* ZnCaO2 (P3m1, no. 156): DFT-PBE theoretical band gap 1.7 eV